Calculated properties

Compound; Case; Functional; Remark; Defect correlation energy U_eff [eV]
an interstitial O2 molecule in amorphous InGaZnO4 of low density (4.75 g/cm³); at a site beside a void where it rests at charge 0 as a triplet O2 molecule, with O bonded to no metal, and O bonded to no metal; DD-PBE0; "a learned potential made the glass; not checked against measurements, and a related check on crystals missed; one site in one model"; 0.27